Computed values

When Bi on Si's site next to C on Si's site in diamond cubic Si (Fd-3m) (net spin 1 μB at charge 0 and 0 μB at charge -1) is calculated with DFT-r2SCAN (remark: this method missed its lab check), the acceptor level (0/1-) above E_v is 0.74 eV and the acceptor level (0/1-) below E_c is 0.03 eV. When the reaction Sc(Me-amd)Cp2* → Sc(Me-amd)(Cp)* + (Cp)* on Al/Sc-terminated Al3Sc(111) precovered with 2.0 (Cp) per nm² (2.03 nm² cell, Me-amd: N,N'-dimethylacetamidinate) is calculated with RPBE//rev-vdW-DF2 (remark: the path may rise further; any barrier to entering the layer is left out; only an estimate, as no saddle converged), the transition-state level on the energy profile, with the gas-phase reactant as zero is 1.80 eV. When a rearranged form of bare monoclinic ZrO2(001), after replacing 2.8 O per nm² by 2 F each (1.07 nm² cell) is calculated with HSE06//r2SCAN+rVV10, the highest occupied state of the slab's upper half relative to the vacuum level is -8.74 eV and the lowest unoccupied state in the upper half of the slab, referenced to the vacuum level is -3.13 eV. When a Si atom (bonded to 1 O at 1.64 Å, 1 N at 1.71 Å and 2 Si at 2.29 to 2.34 Å; bonded to the added N; 2.5 Å into the Si from the interface) at a regular Si-Si bond with added NH (charge 0; 1.2 Å into the Si from the interface) in a stack of structural model 3 of SiO2 on (001)-oriented Si is calculated with DFT-HSE06 (remark: one small model of the interface), the silicon partial atomic charge (IAO scheme, ground state) is 0.94 e. When grain-boundary diffusion of interstitial O along the Σ5 (210)[001] STGB of CsCl-type RuAl is calculated with RPBE (remark: not checked against measurements), the E_m along [001] is 0.27 eV, the E_m along [1-20] is 1.53 eV, the lowest-direction migration energy relative to bulk is -0.99 eV and the migration barrier in the easiest direction minus the bulk's, plus the segregation energy is -1.87 eV. When an In atom (bonded to 6 O at 2.08 to 2.35 Å) in amorphous phase of In-Ga-Zn-O with 10:1:1 cation stoichiometry (defect-free, melt-quenched sample 6) is calculated with r2SCAN with semicore states (remark: such values missed their lab check, which had only other elements; a learned potential made the glass; the sign means little, as η is near 1), the ¹¹⁵In quadrupole coupling C_Q (eQV_zz/h) is -235 MHz. When a Ga atom (neighbours O at 1.83, 1.83, 1.86 and 1.97 Å; nearest metal Zn at 3.08 Å; 2.37 Å from the defect) at interstitial H (charge +1; as a hydroxyl; nearest metals Ga at 2.4 Å, Ga at 2.4 Å, Ga at 2.7 Å, In at 3.1 Å and Ga at 3.1 Å) in amorphous phase of In-Ga-Zn-O with 1:4:1 cation stoichiometry is calculated with DFT-r2SCAN (remark: such values missed their lab check; a learned potential made the glass), the ⁷¹Ga NMR quadrupolar coupling parameter C_Q is 25.9 MHz and the η_Q is 0.30. When the Ga-H pair (Ga_Ti–H_i) in rutile TiO2 (#136) (charge -1, spin 1/2, about C1 symmetry, nucleus: Ti with 6 O at 1.86 to 2.05 Å, 2.88 Å from the atom with the most spin) is calculated with r2SCAN on HSE06 geometries, the net spin within the atom's Voronoi cell is 0.102 electrons. When the band of the Si-O stretch of OH bonded to Si (mixed with the bend of OH bonded to Si; motion of the slab's own bonds; 8 modes per cell) at the reacting site before the step In-O-H* + HfCl4 → In-O-HfCl3* + HCl (earlier: InMe3 binds at O-H and loses Me as CH4, then H2O replaces the grafted group's Me with OH, releasing CH4 (twice)) on (101) surface of α-cristobalite SiO2 with 4.9 Q³ silanols/nm² (cell area 1.6 nm²) is calculated with r2SCAN+rVV10, the mean bond distance of the stretching bonds is 1.621 Å, the Cartesian IFC between the bonded atoms in the bond direction is 27.4 eV/Å² and the fraction of the band's vibrational character from the assigned motion is 52 %. We ran LAK on r2SCAN geometries on a Zn atom (bonded to 4 O; 3.54 Å from the defect) at an O vacancy with one H 3.8 Å away (charge -1; as H on metal; the missing O was bonded to 1 Ga and 2 Zn; the metals nearest to the vacant site are In at 1.6 Å, In at 1.8 Å, Zn at 1.9 Å, Zn at 3.5 Å and In at 3.6 Å) in amorphous phase of In-Ga-Zn-O with 5:1:3 cation stoichiometry (remark: such values missed their lab check; a learned potential made the glass; it may ionize in a larger cell; metals trap two of the electrons, and in HSE06 such forms are almost never as stable as charge +1) and found that its ⁶⁷Zn quadrupole coupling constant (C_Q) is 28.4 MHz. When a bilayer of α-In2Se3-type In2S3 (fourfold side down) on α-In2Se3-type In2S3 (fourfold side up) in AcBbA AbBcA stacking (ε_xx = ε_yy = -4%, atomic planes listed from the bottom, A/B/C for anions and a/b/c for cations) is calculated with DFT (LDA) (remark: not checked against measurements; a layer's own planes slip at some shifts, so it may keep its form only by symmetry), the stacking energy relative to AcBbA BcCaB is 60.49 meV per unit cell and the vertical distance between the nearest atomic planes of adjacent layers is 3.613 Å. We ran r2SCAN ΔSCF on an In atom (with a share of the trapped electrons; neighbours O at 2.09, 2.16, 2.31 and 2.54 Å; nearest metal In at 2.83 Å; 4.63 Å from the defect) at interstitial H (charge -1; as a hydroxyl; nearest metals In at 2.6 Å, Ga at 2.6 Å, In at 2.7 Å, Ga at 2.8 Å and In at 2.8 Å) in amorphous phase of In-Ga-Zn-O with 2:3:1 cation stoichiometry (remark: not checked against measurements; a learned potential made the glass; metals trap two of the electrons, and in HSE06 such forms are almost never as stable as charge +1; includes a lasting rearrangement of the glass; without the cell's charged background, about 0.2 eV higher per unit of positive charge) and found that its In 3d BE shift vs. mean In BE of the defect-free film is -0.10 eV. We ran r2SCAN+rVV10 on Gd-doped antipolar orthorhombic Pbca Hf0.5Zr0.5O2 with 12.5% Gd on the cation sites and 3.12% charge-compensating O vacancies on the O sites (film constrained in plane to the (001) net of the polar phase, biaxially strained by +2%, own lowest-energy orientation, alloy modeled by one Hf14Zr14Gd4O62 SQS) and found that its effective CN of O is 3.3 and its mean bond distance of O to its bonded neighbours is 2.156 Å. When a C atom (in C2H6Al; bonded to 3 H and Al; C-Al 1.98 Å) of the adsorbed product of the step O-H* + AlMe3 → O-AlMe2* + CH4 on hydroxylated monoclinic HfO2(-111), with 2.3 terminal OH, 2.3 bridging OH and 2.3 H2O per nm² (coverage 0.76 per nm²) is calculated with r2SCAN on r2SCAN+rVV10 geometries (remark: the product may have lower forms), the net Bader charge of the carbon atom in the ground state is -0.60 e, the Bader charge on C in the core-hole state, including the charge of the hole is -1.30 e and the gain in QTAIM electron population of the adsorbate due to the core hole (exaggerates the charge transfer) is 0.12. We ran ωB97M-V//r2SCAN+rVV10 on the reaction Cu* + I* + 2 PMe3(g) → Cu vacancy + CuI(PMe3)2(g) at a top Cu atom (originally bonded to 3 I) on CuI(110) slab (1.52 nm² surface cell) (remark: not checked against measurements; includes a rearrangement of the surface; the vacancy's form may be peculiar to r2SCAN+rVV10) and found that its energy change of the overall reaction per etched atom is 0.94 eV. When the band of the W-F stretch of F bonded to Mo and W (2 modes per cell) at the reacting site before the step WF5* → WF4* + F* (earlier: WF6 dissociates at its bond to F) on clean Mo(110) surface (cell area 1.1 nm²) is calculated with rev-vdW-DF2, the mean bond distance of the stretching bonds is 1.993 Å. We ran rev-vdW-DF2 with spin-orbit coupling on the AbC BcA-stacked ZrSSe/HfSe2 heterobilayer with ZrSSe on top, ordered Se-Zr-S from the bottom (site order bottom to top, uppercase = anion, coherently strained layers) (remark: not checked against measurements; rough, as the gap is nearly or fully closed) and found that its zone-center VBM energy with the top-side vacuum level set to zero is -5.431 eV, its contribution of layer 1 from the bottom to the valence band maximum is 99 %, its contribution of layer 2 from the bottom to the valence band maximum is 1 %, its E_C(M) − E_vac,top is -5.355 eV, its CBM weight on layer 1 from the bottom is 15 % and its CBM weight on layer 2 from the bottom is 85 %. When Hf-site-substituted SrHfO3 in the perovskite structure (1 C per 8 f.u.) (zero-stress geometry, space group P1, pseudocubic axes labelled so that a ≤ b ≤ c) is calculated with PBEsol on r2SCAN+rVV10 geometries (remark: not checked against measurements), the mean Z*_aa(C) is 1.93 e, the average Born effective charge of C along the b axis is 2.60 e, the mean Z*_cc(C) is 3.07 e, the mean Z*_aa(O) is -2.47 e, the average Born effective charge of O along the b axis is -2.50 e and the mean Z*_cc(O) is -2.53 e. When the reaction Si2H6* → 2 SiH3* on Si-terminated TaSi2(10-12) precovered with 9.2 Cl per nm² (surface cell area 1.53 nm²) is calculated with r2SCAN+rVV10//rev-vdW-DF2 (remark: the same calculation in rev-vdW-DF2 missed its lab check on clean surfaces' barriers; the surface itself rearranges; the layer rearranges into a lower form than its reference; it may split as it lands; the layer has a lower arrangement that the search missed; counts from the reactant's rearranged layer; the top may be too high, as its layer is in a higher form than the reactant's; may include a further rebuilding of the surface; the layer is metastable; only an estimate, as no saddle converged), the transition-state energy relative to the adsorbed reactant is 2.91 eV. We ran RPBE on diffusion of the interstitial N in bulk NiAl (remark: the same calculation in r2SCAN missed its lab check) and found that its migration energy is 0.41 eV. When antipolar orthorhombic (Pbca) ZrO2 with Nb on 6.25% of the cation sites and N on 3.12% of the anion sites (stress-free, one quasi-random Zr30Nb2O62N2 cell) is calculated with r2SCAN+rVV10, the effective CN of N is 2.8 and the mean bond distance of N to its bonded neighbours is 2.021 Å. When H interstitial near the Si(111) interface with Si3N4 (z = 0.8 Å into a-Si3N4 (z = 0 at interface 2), nearest bonded atoms 1 N at q = +1 and 1 Si at q = -1) is calculated with TASK (remark: one site in one model; shallow levels aren't counted; the H stays a proton, with its electrons on the stack's own atoms), the stable defect charge at E_F − E_V = 0, with E_V that of Si is 1 e and the q at E_F = E_CBM of Si is -1 e. We ran rev-vdW-DF2 on CH3CHI adsorbed on Rh(111) precovered with 1.3 hfac per nm² (1.57 nm² cell, hfac: hexafluoroacetylacetonate) (remark: this method missed its lab check on clean surfaces) and found that its formation energy relative to CH4(g), HI(g) and H2(g) is 0.07 eV. When the reaction Ru(tmm)(CO)3* → Ru(CO)3* + tmm* on Ru(10-15) precovered with 8.9 CO per nm² (1.69 nm² cell, tmm: trimethylenemethane) is calculated with harmonic transition-state theory on r2SCAN+rVV10//rev-vdW-DF2 (remark: the same calculation in rev-vdW-DF2 missed its lab check on clean surfaces' barriers; an adsorbed state may be short-lived; the saddle has no imaginary mode on a rigid slab; may be too fast, as any rise to the separated fragments isn't counted), the log10 k_f(200 °C) in s⁻¹ is 4.6, the log10 k_f(300 °C) in s⁻¹ is 6.1 and the log10 k_f(400 °C) in s⁻¹ is 7.2.